Simulation summary

- CuGa2AsS2 (I-4m2, no. 119): HSE06+D3 net spin moment 0.00 μB/atom
- Y8P3S4 (R-3m, no. 166), spin-orbit: if heavy: r2SCAN with the coupling to phonons Sommerfeld constant from r2SCAN with any spin-orbit coupling correction included 14.29 mJ/(mol K²)
- Hf6C5O (C2/m): r²SCAN heat of formation -1.42 eV atom⁻¹
- CuBe2GaTe4 (I-42m, no. 121): r²SCAN V/N 24.9 Å3/atom